Simulation summary

| Crystal | Symmetry | Functional | Spontaneous magnetization [T] | Spin polarization at E$_{F}$ [%] |
|---|---|---|---|---|
| La$_{5}$Pt$_{2}$Sb (lanthanum platinum antimonide) | I4/mcm, no. 140 | r²SCAN | 0.026 | 6 |